First-principles data

rev-vdW-DF2 run on Sc3P2 (Pnma) finished: minimum P-Sc distance = 2.590 angstrom, closest Sc–Sc separation = 3.015 angstrom
HSE06 on r²SCAN geometries run on amorphous mixed oxide of indium, gallium and zinc in the atomic proportions 5:1:3, In atom (bonded to 6 O; 3.17 Å from the defect) at an O vacancy holding two H (charge 0; as two H on metals; the missing O was bonded to 2 In and 1 Zn; nearest metals In at 2.1 Å, In at 2.1 Å, Zn at 2.2 Å, In at 3.2 Å and Zn at 3.2 Å) (remark: such values missed their lab check, which had only other elements; a learned potential made the glass) finished: C_Q (e²qQ/h) of ¹¹⁵In = 80 MHz
r2SCAN meta-GGA run on W (Im-3m), uniaxial strain εzz, z ⊥ (100), εxx = εyy = εxy = 0 (remark: not checked against measurements; approximate; only a few wavevectors were tested) finished: ideal strength (true stress, limited by phonon instability) = 51.1 GPa, engineering strain at which the crystal first becomes unstable in tension = 17.9 %
r2SCAN meta-GGA run on Te-substituted 3C-SiC (F-43m, 0.926% of the C sublattice, dopant concentration 4.5×10²⁰ cm⁻³), periodic dopants in charge state q = 0, undoped lattice parameters from r2SCAN (remark: the same calculation in HSE06 missed its lab check) finished: relative SOC correction to m_opt for the undoped host with rigid bands at the same electron concentration n = 0.0 %
PBE0-D3(BJ) run on gas-phase reaction Mo(EtCp)(CO)2(NO) + H2 → MoH(CO)2(NO) + EtCpH finished: transition-state imaginary wavenumber (magnitude) = 1322 cm^-1, TS H-H distance (bond cleaved) = 1.168 angstrom, breaking Mo-C bond length in the transition state = 3.295 angstrom, RTS(C-H) for bond formation = 1.302 angstrom, RTS(Mo-H) for bond formation = 1.847 angstrom
ωB97M-V/C-PCM//B3LYP-D4 run on Si–F hydrolysis of Si(OH)F2-F (aqueous, HF-assisted), 3 added explicit waters, c(etchant) = 1 mol/L, along the associative path (remark: this method missed its lab check; in ωB97M-V/SMD it lies below a neighboring minimum, so is no barrier from that side) finished: G(TS1) − G(separated reactants) for Si–O formation at 25 °C = 36.8 kJ mol⁻¹, G_rel of the 2nd TS (H transfer, 25 °C, reference: reactants at infinite separation) = 17.6 kJ mol⁻¹
r2SCAN meta-GGA run on excess hydrogen atom in a-Mo2C, one supercell, highest-energy transition state of the easiest percolating path, with Mo atoms at 1.75, 1.80 and 1.81 Å (remark: a learned potential made the glass) finished: AIM charge of H = -0.43 e, approximate partial volume of H = 2.6 Å³, maximum atomic displacement in the host (occurring for Mo) = 0.11 angstrom
r²SCAN-D4//PBE0-D3(BJ) run on gas-phase reaction AlMe2(NHMe) → AlMe2 + NHMe (remark: not checked against measurements) finished: BDE_298 = 396.8 kJ mol⁻¹
r2SCAN meta-GGA run on polar orthorhombic Hf0.5Zr0.5O2 (space group 29) with cation-site Y at 6.25% and compensating O vacancies on 1.56% of the O sublattice, (001) film with εxx = εyy = +1% in the film plane, one quasirandom Hf15Zr15Y2O63 supercell, monodomain, index 1 for the long axis, index 3 for the polarization direction relative to fluorite (remark: not checked against measurements) finished: elastic constant C44 = 83 GPa, elastic constant C55 = 68 GPa, elastic constant C66 = 103 GPa
r²SCAN+rVV10//rev-vdW-DF2 run on Ti(CH3)Cl2* → Ti(CH3)Cl* + Cl* on the Al-terminated Al3Ti(110) surface (remark: the same calculation in rev-vdW-DF2 missed its lab check; may include the slab's own magnetism; no saddle was found on the path; the top lies below the separated reactants or products) finished: E_max(proposed path) − E(adsorbed reactant) = 0.41 eV
one-shot HSE06 on r²SCAN+rVV10 orbitals and geometries run on slab model of the tetragonal HfO2 (101) surface (P42/nmc, free-standing, 6 cation layers), bare slab with 2 Al replacing Hf in the second cation layer and 1 oxygen vacancy per 45 Å² in-plane cell, indices in the 3.6 × 3.6 × 5.2 Å basis (remark: not checked against measurements; the doped film is only metastable) finished: Al solution energy referenced to α-Al2O3 and m-HfO2 = 0.459 eV per Al
harmonic transition-state theory on RPBE//rev-vdW-DF2 run on surface reaction AlBrCl2* → AlBrCl* + Cl* on the Al-terminated γ-TiAl(110) surface finished: log10 of the forward rate constant in s⁻¹ at 200 °C = 10.6, log10 of the forward rate constant in s⁻¹ at 300 °C = 11.0, log10 of the forward rate constant in s⁻¹ at 400 °C = 11.3, log10 of the reverse rate constant in s⁻¹ at 300 °C, per site at unit coverages = 11.3, log10 of the reactive uptake coefficient per gas-surface collision at T = 300 °C = 0.0
rev-vdW-DF2 run on Mo2O2Cl8 sublimation, molecular solid crystallizing in P-1, primitive cell containing 1 formula unit (remark: this method missed its lab check on differences between like compounds) finished: zero-point energy contribution to the sublimation enthalpy = -2.3 kJ mol⁻¹
HSE06 on r²SCAN geometries run on amorphous InGaZnO4 of low density (5.24 g/cm³), O atom (bonded to 2 In and 1 Zn; to 3 In and 1 Zn without the defect; 2.58 Å from the defect) at an O vacancy (charge +2; the missing O was bonded to 2 In and 2 Zn; nearest metals Zn at 2.3 Å, In at 2.5 Å, Zn at 3.1 Å, Ga at 3.3 Å and In at 3.3 Å) (remark: such values missed their lab check; a learned potential made the glass) finished: ¹⁷O QCC (C_Q) = 4.88 MHz
CCSD(T)//ωB97X-D3(BJ) run on the gas-phase dissociative ionization e⁻ + BH3(NH3) → BH3 + NH3⁺ + 2 e⁻ (remark: not checked against measurements) finished: minimum energy thermochemically required for the reaction at 0 K = 11.27 eV
r²SCAN+rVV10 run on anatase TiO2 with 1 Be for Ti and 2 Ta for Ti in 16 formula units, lowest arrangement found, stress-free, space group P1 (remark: not checked against measurements) finished: effective co-ordination number of titanium = 5.9, Δr_max(Ti) from the ideal site = 0.07 angstrom, average Be bond length = 1.560 angstrom, minimum first-shell bond length R_min of Be = 1.537 angstrom, effective co-ordination number of beryllium = 3, Δr_max(Be) from the ideal site = 0.88 angstrom
ωB97M-V//ωB97X-D3(BJ) run on gaseous NiF(acac)⁺, doublet, cation of: (acetylacetonato)fluoronickel (remark: a ground state's spin is unsure; spin-contaminated) finished: electronic energy of the quartet relative to the doublet = 0.02 eV
ωB97M-V//ωB97X-D3(BJ) run on gaseous Al(CF3)Cl2, name: dichloro(trifluoromethyl)aluminium (remark: not checked against measurements) finished: electron affinity at the fixed neutral geometry = 0.09 eV, adiabatic electron affinity = 1.52 eV, VDE of the anion = 2.67 eV
r2SCAN meta-GGA run on 4H-SiC (P63mc), interstitial C next to interstitial C, 4H polytype, charge 0, on the C site with 4 Si at 1.88 to 1.90 Å (remark: such values missed their lab check) finished: initial-state C 1s core-level binding energy shift relative to the pristine crystal for an atom 3.7 Å from the defect center = 0.23 eV
optB88-vdW//r²SCAN+rVV10 run on bare molybdenum(110), inhibitor layer of imidazole (bound by imidazole → C3H3N2* + ½ H2), 1.54 nm² surface unit cell (remark: r2SCAN+rVV10 missed its lab check on layers' densities and losses) finished: differential reaction energy per molecule between coverages of 3.9 and 4.6 nm⁻² = -1.24 eV, differential reaction energy per molecule between coverages of 4.6 and 5.2 nm⁻² = -1.17 eV, differential reaction energy per molecule between coverages of 5.2 and 5.9 nm⁻² = -0.55 eV, differential reaction energy per molecule between coverages of 5.9 and 6.5 nm⁻² = 0.67 eV
r2SCAN meta-GGA run on amorphous mixed oxide of indium, gallium and zinc in the atomic proportions 3:1:2, O atom (bonded to 3 In and 1 Zn; 3.33 Å from the defect) at an O vacancy holding one H (charge +1; as H on metal; the missing O was bonded to 3 In and 1 Zn; nearest metals Zn at 1.8 Å, In at 2.1 Å, In at 2.5 Å, In at 2.6 Å and Zn at 3.6 Å) (remark: such values missed their lab check; a learned potential made the glass; the sign means little, as η is near 1) finished: ¹⁷O QCC (C_Q) = 1.43 MHz, asymmetry ηQ of the quadrupole coupling tensor = 0.92
r²SCAN+rVV10//rev-vdW-DF2 run on *(CH3)3CNH2 → *CH3C(CH2)(CH3)NH2 + *H over Ir(111) (remark: not checked against measurements) finished: reaction energy at infinite separation of the adsorbed species = -0.35 eV
r²SCAN+rVV10 run on α-cristobalite SiO2(101) with 4.9 single silanols per nm², band of the O-H stretch of hydrogen-bonded OH bonded to Si (one mode per cell) at the reacting site after the step Hf-O-H* + ZrCl4 → Hf-O-ZrCl3* + HCl (earlier: HfCl4 binds at O-H and loses Cl as HCl, then H2O replaces the grafted group's Cl with OH, releasing HCl (three times)), 1.6 nm² cell (remark: the product may have lower forms) finished: average length of the bonds undergoing the stretching vibration = 0.974 angstrom, Cartesian harmonic force constant k coupling the two atoms along their bond = 43.6 eV/Å², H···O hydrogen-bond length = 1.88 angstrom
BEEF-vdW on rescaled rev-vdW-DF2 geometries run on single W-for-Ti substitution 1.0 Å under the terminating Si plane of C54 TiSi2(111), a < b < c setting (remark: the same calculation in rev-vdW-DF2 missed its lab check on pure metals; the clean surface is partly reconstructed) finished: substitutional formation energy E_form (W supplied by solid tungsten, Ti removed to solid titanium) = 0.77 eV, solute segregation energy (zero at the corresponding site 4.7 Å deep, negative where this site is more stable) = 0.04 eV